When the reaction SiHCl3(g) → SiHCl2* + Cl* (dissociative adsorption; the two halves go to the two atoms of one dimer) at whichever two nearby dimer atoms give the lowest path (bare Si and bare Si) on 2×1-reconstructed clean Si(001) (2.36 nm² cell) is calculated with RPBE//r2SCAN+rVV10 (remark: not checked against measurements), the adsorption energy before reaction (negative if bound) is 0.16 eV and the reaction energy (from the separated reactants to the product) is -1.52 eV.